Crystal	System	Functional	Remark	⁶⁷Zn C_Q [MHz]
Ga-Zn-O in the amorphous phase (Ga:Zn at. ratio 1:5)	Zn atom (bonded to 4 O at 1.95 to 1.99 Å), defect-free, quenched sample 3	LAK on r2SCAN geometries	such values missed their lab check; a learned potential made the glass	7.5
amorphous indium gallium zinc oxide with an atomic ratio of In:Ga:Zn = 1:1:4	Zn atom (bonded to 4 O; 3.80 Å from the defect) at an O vacancy holding one H (charge +1; as H on metal; the missing O was bonded to 1 In, 1 Ga and 2 Zn; nearest metals Ga at 1.8 Å, Zn at 2.0 Å, In at 2.5 Å, Zn at 2.6 Å and Ga at 3.2 Å)	HSE06 on r2SCAN geometries	such values missed their lab check; a learned potential made the glass; the sign means little, as η is near 1	15.5
In-Zn-O in the amorphous phase (In:Zn at. ratio 2:1)	Zn atom (bonded to 4 O at 1.89 to 2.02 Å), defect-free, quenched sample 3	LAK on r2SCAN geometries	such values missed their lab check; a learned potential made the glass	27.2
Ga-Zn-O in the amorphous phase (Ga:Zn at. ratio 1:2)	Zn atom (bonded to 4 O at 1.91 to 2.03 Å), defect-free, quenched sample 6	r2SCAN with semicore states	such values missed their lab check; a learned potential made the glass; the sign means little, as η is near 1	-17.0
amorphous indium gallium zinc oxide with an atomic ratio of In:Ga:Zn = 2:1:3	Zn atom (bonded to 4 O; 2.55 Å from the defect) at an O vacancy (charge +2; the missing O was bonded to 2 In and 2 Zn; nearest metals In at 2.4 Å, In at 2.4 Å, Zn at 2.6 Å, Zn at 3.4 Å and Zn at 3.5 Å)	LAK on r2SCAN geometries	such values missed their lab check; a learned potential made the glass	27.7
In-Zn-O in the amorphous phase (In:Zn at. ratio 1:5)	Zn atom (bonded to 4 O; 3.78 Å from the defect) at an O vacancy (charge +2; the missing O was bonded to 1 In and 3 Zn; nearest metals Zn at 1.7 Å, Zn at 1.9 Å, Zn at 2.5 Å, In at 2.7 Å and Zn at 3.3 Å)	LAK on r2SCAN geometries	such values missed their lab check; a learned potential made the glass; includes a lasting rearrangement of the glass	-11.4